TaVCo in Amm2 by r2SCAN meta-GGA => resistivity–mean free path product along the worst axis 29.5 ×10⁻¹⁶ Ω m²
Heusler AlMnIr$_{2}$ by r2SCAN meta-GGA => cell volume per atom 13.7 A^3/atom
IrRh$_{5}$ in #12 by r2SCAN meta-GGA => Drude plasma energy ħΩ_p 8.46 eV, Fermi-surface rms average of v$_{F}$ 5.65 ×10⁵ m/s, product of resistivity and mean free path 4.12 ×10⁻¹⁶ Ω m², plasma frequency along the direction where it is lowest 8.27 eV, max. plasma freq. 8.64 eV, ρλ along the most favorable axis 3.99 ×10⁻¹⁶ Ω m²
HfK$_{2}$TeO$_{6}$ in #225 by HSE06 hybrid DFT => calculated band gap 4.37 eV
Ba2AgGa3Ge4 in P-4m2 by r2SCAN meta-GGA => average QTAIM charge of Ba 1.27 e, average QTAIM charge of Ag -0.30 e, average QTAIM charge of Ga 0.04 e, average QTAIM charge of Ge -0.59 e
Zn$_{2}$TiZr$_{3}$ in #123 by r2SCAN meta-GGA => occupation n_4d per Zr atom 3.4, centre of gravity of the occupied Zr 4d states with respect to the Fermi energy -1.43 eV, occupation n_3d per Ti atom 2.9, centre of gravity of the occupied Ti 3d states with respect to the Fermi energy -0.96 eV, occupation n_3d per Zn atom 9.9, centre of gravity of the occupied Zn 3d states with respect to the Fermi energy -7.16 eV
PtGe$_{2}$Te$_{2}$Se$_{2}$ in #12 by r²SCAN shifted to the HSE06 gap+SOC => refractive index in the long-wavelength limit 4.39, high-frequency dielectric constant ε$_{∞}$ 19.3, refractive index n (λ = 589 nm) 4.38, long-wavelength Δn 1.422, birefringence at 589 nm 0.990, threshold energy for direct absorption of 1 per micrometer 0.50 eV
Cu$_{3}$Ca$_{2}$P$_{4}$ in #72 by r2SCAN meta-GGA => 11 component of the elastic stiffness tensor in Voigt notation 138 GPa, 12 component of the elastic stiffness tensor in Voigt notation 60.3 GPa, 13 component of the elastic stiffness tensor in Voigt notation 54.7 GPa, 22 component of the elastic stiffness tensor in Voigt notation 135 GPa, 23 component of the elastic stiffness tensor in Voigt notation 54.5 GPa, 33 component of the elastic stiffness tensor in Voigt notation 167 GPa